First-principles data

Compound & Symmetry & Case & Method & Remark & Result \\
\hline
tantalum carbide & P6$_{3}$mc & B substituting for C (site 1 of 2), on 1 of 16 sublattice sites & DFT (r2SCAN) & - & average DOS within approximately ±0.4 eV of the Fermi level 0.327 states/eV per atom \\
rock-salt indium nitride & Fm$\bar{3}$m & neutral N vacancy defect, calculated in a cell of 32 atoms & PBEsol+D3(BJ) & - & average DOS within approximately ±0.4 eV of the Fermi level 0.086 states/eV per atom \\
cobalt & I4/mmm & neutral monovacancy, biaxial ε$_{∥}$ = +2.4% on (001), 27 atoms/cell & DFT-PBE & - & average DOS within approximately ±0.4 eV of the Fermi level 1.157 states/eV per atom; spin polarization ratio near the Fermi energy -72.84 %; net magnetic moment of the simulation cell (spin only) 44.09 Bohr magnetons; highest spin magnetic moment among all atomic sites 1.823 Bohr magnetons \\
In$_{4}$Ag$_{3}$ & Amm2 & Cd substituting for In (11-fold site), dopant: Cd, 12.5% & DFT (LDA) & doubtful & average DOS within approximately ±0.4 eV of the Fermi level 0.306 states/eV per atom \\
MoTaS$_{3}$Se & P3m1 & - & DFT (LDA) & doubtful & average DOS within approximately ±0.4 eV of the Fermi level 0.349 states/eV per atom \\
AlTa$_{6}$SiC$_{4}$ & P$\bar{6}$m2 & - & DFT-PBEsol & - & average DOS within approximately ±0.4 eV of the Fermi level 0.319 states/eV per atom \\
Sn$_{2}$Si$_{4}$C$_{5}$Ge & P3m1 & - & optB88-vdW & - & average DOS within approximately ±0.4 eV of the Fermi level 0.121 states/eV per atom \\
potarite (PdHg) & P4/mmm & In substituting for Hg, 1 in 16 & vdW-DF-cx & - & average DOS within approximately ±0.4 eV of the Fermi level 0.315 states/eV per atom \\
Al$_{3}$NiRu$_{2}$ & Cmmm & Au substituting for Ru, 25% Au doping, +0.75% biaxial strain in the (001) plane & LDA (VWN) & - & average DOS within approximately ±0.4 eV of the Fermi level 0.354 states/eV per atom \\
antiperovskite AlSc$_{3}$N & - & - & DFT-PBEsol & - & average DOS within approximately ±0.4 eV of the Fermi level 0.428 states/eV per atom \\
Zr$_{2}$Hf$_{3}$N$_{5}$ & C2/m & neutral Hf-on-Zr antisite, calculated in a cell of 30 atoms & DFT (r2SCAN) & - & average DOS within approximately ±0.4 eV of the Fermi level 0.311 states/eV per atom \\
WTaO$_{4}$ & Cmmm & - & DFT-PBEsol & - & average DOS within approximately ±0.4 eV of the Fermi level 0.423 states/eV per atom \\
Y$_{5}$Si$_{3}$ & P6$_{3}$/mcm & In substituting for Si, on 1 of 12 sublattice sites & DFT-PBEsol & - & average DOS within approximately ±0.4 eV of the Fermi level 0.706 states/eV per atom \\
Ti6CN5 & P-1 & P substituting for N (site 1 of 3), 1 in 10 & DFT (r2SCAN) & - & average DOS within approximately ±0.4 eV of the Fermi level 0.402 states/eV per atom \\
Ti$_{5}$CN$_{4}$ & C2/m & neutral Ti vacancy defect (next to 1 C and 5 N), calculated in a cell of 30 atoms & DFT-PBEsol & - & average DOS within approximately ±0.4 eV of the Fermi level 0.294 states/eV per atom \\
SrAuSi3 & I4mm & neutral Si-on-Au antisite, 25-atom cell & DFT-PBE & - & average DOS within approximately ±0.4 eV of the Fermi level 0.260 states/eV per atom \\
AgAuPt$_{2}$ & P2/m & - & optB88-vdW & - & average DOS within approximately ±0.4 eV of the Fermi level 0.527 states/eV per atom \\
TaTiSi$_{4}$ & C2 & Sn substituting for Ta, on 1 of 5 sublattice sites & DFT-PBE & - & average DOS within approximately ±0.4 eV of the Fermi level 0.390 states/eV per atom \\
AlRu$_{2}$Ta & P4/mmm & - & DFT-PBE & - & average DOS within approximately ±0.4 eV of the Fermi level 0.266 states/eV per atom \\
Y$_{2}$Ca$_{2}$CAs$_{2}$ & P$\bar{6}$m2 & - & DFT (r2SCAN) & doubtful: the average over energy may be far from the value at the Fermi level itself, and can even change the other way & average DOS within approximately ±0.4 eV of the Fermi level 0.092 states/eV per atom \\
Zr$_{5}$HfN$_{6}$ & P$\bar{1}$ & - & DFT (r2SCAN) & - & average DOS within approximately ±0.4 eV of the Fermi level 0.313 states/eV per atom \\
Nb$_{2}$Se$_{3}$Te & P3m1 & neutral Te-on-Se antisite (site 2 of 3), biaxial ε$_{∥}$ = +1% on (0001), 24 atoms/cell & PBE+D3(BJ) & - & average DOS within approximately ±0.4 eV of the Fermi level 0.676 states/eV per atom \\
NbMoPt4Si6 & Pm & Zn substituting for Pt (site 3 of 4), 1 in 8 & DFT-PBE & - & average DOS within approximately ±0.4 eV of the Fermi level 0.216 states/eV per atom \\
AlMg & R$\bar{3}$m & - & DFT (r2SCAN) & - & average DOS within approximately ±0.4 eV of the Fermi level 0.413 states/eV per atom \\
PdPtSi2 & P21/m & Ag substituting for Pt, 12.5% Ag & AM05 & - & average DOS within approximately ±0.4 eV of the Fermi level 0.269 states/eV per atom \\
Ni$_{2}$Mn$_{3}$Si & Fd$\bar{3}$m & - & AM05 & - & average DOS within approximately ±0.4 eV of the Fermi level 0.770 states/eV per atom; spin polarization ratio near the Fermi energy -26.45 %; highest spin magnetic moment among all atomic sites 3.279 Bohr magnetons \\
PbGeSi$_{6}$C$_{6}$Sn$_{2}$ & Pm & - & DFT-PBE & - & average DOS within approximately ±0.4 eV of the Fermi level 0.177 states/eV per atom \\
VMoTe$_{4}$ & P$\bar{6}$m2 & - & DFT-PBEsol & - & average DOS within approximately ±0.4 eV of the Fermi level 0.338 states/eV per atom; spin polarization ratio near the Fermi energy -18.25 %; highest spin magnetic moment among all atomic sites 1.154 Bohr magnetons \\
A15 GaMo$_{3}$ & - & - & WC & - & average DOS within approximately ±0.4 eV of the Fermi level 0.445 states/eV per atom \\
Ti2RuAl3 & I-4m2 & Ge substituting for Al (next to 6 Al and 6 Ti), 16.7% Ge & DFT-PBEsol & - & average DOS within approximately ±0.4 eV of the Fermi level 0.564 states/eV per atom \\
HfSnS2Te2 & P3m1 & under -0.5% of biaxial strain in the (0001) plane & DFT (LDA) & - & average DOS within approximately ±0.4 eV of the Fermi level 0.328 states/eV per atom \\
rock-salt titanium nitride & Fm$\bar{3}$m & neutral O in an interstitial position, calculated in a cell of 32 atoms & RPBE & - & average DOS within approximately ±0.4 eV of the Fermi level 0.427 states/eV per atom \\